First-principles data

Na at an interstitial site in MoSi2 (space group I4/mmm) was studied in r2SCAN meta-GGA (remark: not checked against measurements; may not be converged with the cell's size; it pushes an atom of Si off its site), where its impurity formation energy of Na with μ_Na = E_bulk(Na) equals 7.44 eV.

Within r2SCAN meta-GGA, interstitial Cl in amorphous In-Ga-Zn oxide (In:Ga:Zn = 2:1:1) (at a site where it rests at charge -1 as a chloride ion, with Cl bonded to In at 2.42 Å, Ga at 2.61 Å, Fermi level at the conduction band minimum, against ½Cl2) (remark: a learned potential made the glass; not checked against measurements; one site in one model) is found to have a formation energy of the defect in the -1 charge state of -0.87 eV.

The band of the bend of CH bonded to two C and Hf (mixed with the C-C stretch of CH bonded to two C and Hf; the highest in wavenumber of 5 such; 2 modes per cell) at the reacting site before the step O-H* + O-Hf(C5H5)(NMe2)2* → (O)2Hf(C5H5)(NMe2)* + HNMe2 (earlier: HfCp(NMe2)3 binds at O-H and loses NMe2 as HNMe2) on a-SiO2 terminated by OH at an areal density of 4.1 nm⁻² (1.5 nm² supercell) was studied in DFT (PBEsol) (remark: such values missed their lab check in r2SCAN+rVV10; one small patch, and a learned potential made the glass), where its intensity-weighted band centre (harmonic) equals 1426 cm⁻¹.

A substitutional Mg impurity at the C site in 4H-SiC (4H phase, k site of the C sublattice, net charge +4, off-center relaxation of Mg to a vacancy–interstitial-type geometry, N_def = 1 x 10^20 cm^-3, no phonon scattering by free electrons or holes, RTA solution at T = 300 K) was studied in PBEsol (partly with r2SCAN force constants) + T-matrix and Boltzmann transport (remark: the same calculation in r2SCAN missed its lab check on dopants that give free carriers; the defect's scattering is probably a little low; from a small supercell, whose images affect the defect strongly; rough, as an atom is too loosely held to be harmonic), where its phonon frequency at 50% cumulative lattice thermal conductivity equals 3.4 THz and its MFP at the 50% point of the phonon thermal conductivity accumulation function equals 530 nm.